First-principles data

compound & space group & case & method & remark & result \\
\hline
hexagonal AlTa2C & P63/mmc, hexagonal & Hf diffusing by the vacancy mechanism, initial configuration Hf on Al site plus V(Al), ground-state pair has Hf shifted to the Ta site & optB86b-vdW on r2SCAN geometries & not checked against measurements; the host rearranges differently round the pair and the lone vacancy & impurity–vacancy binding energy (positive if attractive) 0.16 eV \\
bare AlN(10-10) & - & C atom (in C2H6N; bonded to 3 H and N; C-N 1.46 Å) of reacted Sn(NMe2)4 (split into C4H12N2Sn (on Al and N), C2H6N (on Al and N) and C2H6N (on Al)), coverage 0.59 per nm² & HSE06 ΔSCF on r2SCAN+rVV10 geometries & its lab check passed, but had no case like this; other products may be lower & EB(C 1s) (adsorbate-free surface E_vac = 0, calibrated to one experimental line) 290.07 eV \\
reaction CH3COOH + Si(OH)2(CH3)(OSiH3) → Si(OH)2(CH3)(OC(O)(CH3)) + SiH3(OH) in aqueous solution & - & solutes in molecular (undissociated) form, 1 M in pure water, implicit solvation only & DLPNO-CCSD(T)/CBS//B3LYP-D4 plus ωB97M-V/SMD solvation & checked against only a few measurements & ΔG_rxn at 25 °C 24.4 kJ/mol \\
hexagonal La2O3 & P-3m1, trigonal & Cu on the La site, μ_tot(q = +1) = 1 μB, μ_tot(q = 0) = 0 μB & hybrid DFT (HSE06) & it has rearranged away from the named sites; the same atoms are lower as another defect; from an extrapolated curve; such values missed their lab check & relaxation energy in charge state +1, from the equilibrium geometry of charge state 0 0.95 eV; HR factor, q = +1, starting at the q = 0 geometry 36 \\
Al0.25Ga0.75N/GaN(0001) with the Al0.25Ga0.75N coherently strained to the substrate & - & Al atom (bonded to 3 N at 1.81 to 1.82 Å; 2.4 Å from the defect's centre; 0.8 Å into the Al0.25Ga0.75N from the interface at the N face (000-1) of GaN) at an N vacancy (charge +3; 1.6 Å into the Al0.25Ga0.75N from the interface at the N face (000-1) of GaN) in a stack & r2SCAN ΔSCF on HSE06 geometries & atoms' shifts narrowly missed their lab check; one small model of the interface; the alloy is an ordered stand-in; the frozen core made Al's shifts 12% off in test molecules & Al 2p core-level shift (CLS) from the mean binding energy inside the Al0.25Ga0.75N in the absence of the defect 1.64 eV \\
Ta_4 on clean GaN(10-10) & - & lowest total energy among the structures sampled, no cluster-surface reaction & rev-vdW-DF2 & the same calculation in r2SCAN+rVV10 missed its lab check; the intact adatom is only metastable; rests on an intact structure that is metastable against reacting with the surface; the flat form isn't level & energy released per atom when isolated adatoms aggregate into the cluster (positive if exothermic) 0.26 eV; dissociation energy for loss of one atom as an isolated adatom 1.09 eV \\
reaction SiH4* + F* -> SiH3* + HF* on silicon-terminated Mo3Si(110) precovered with 17.7 F/nm² & - & A = 1.35 nm² & harmonic transition-state theory on rev-vdW-DF2 & this method missed its lab check on clean surfaces' barriers; the surface itself rearranges; the layer rearranges into a higher form than its reference, and a lower one may exist; only an estimate, as no saddle converged & log10 of the reverse rate constant in s⁻¹ at 300 °C, per site at unit coverages 2.2 \\
ferroelectric ZrO2 (space group Pca2_1) doped with aluminum at 12.5% of the cation sites in clusters of neighboring atoms and compensated by vacancies at 3.12% of the oxygen sites & - & Zr28Al4O62 periodic cell, no epitaxial constraint, relaxed lattice & DFT (LDA) & not checked against measurements & mean high-frequency relative permittivity 5.25 \\
the aqueous oxidation of the Si-C bond of Si(OH)F2-CH2SiH3 (a cluster model of SiC or SiCO) by H2O2 with F⁻ & - & 3 further explicit waters, etchant at 1 mol/L, its parts already together, multistep oxidation & PBE0-D3(BJ)/SMD//B3LYP-D4 & this method missed its lab check; the change with temperature is unreliable & log10 of the pseudo-first-order Eyring rate constant per bond in s⁻¹ at 80 °C and 1 mol/L preassociated etchant -6.1 \\
a 5-atom In cluster on α-cristobalite SiO2(101) with 2.4 OSiMe3 and 2.4 OH per nm² & - & unreacted with the surface & DFT-PBEsol & the same calculation in r2SCAN+rVV10 missed its lab check; may include a change of the surface itself; an atom lies within the surface; rests on an intact structure that is metastable against reacting with the surface; the flat form may be barely stable, or a saddle & relative energy of the upright or heaped isomer with respect to the flat-lying isomer -0.06 eV \\
B4C & Cm & interstitial Ti & r2SCAN with HSE06 band edges & a lower state may be missing & classical energy barrier for hole capture by multiphonon emission at charge 0 0.61 eV \\
molybdenite (MoS2) & P63/mmc, hexagonal & N on the S site paired with Ti on the Mo site, 2H polytype, at the measured lattice, charge -1, Cs symmetry, local vibrational mode: the highest of 5 & DFT (r2SCAN) & - & harmonic wavenumber ν̃ 623 cm-1; harmonic vibrational frequency with the defect's ¹⁴N replaced by ¹⁵N 604 cm-1 \\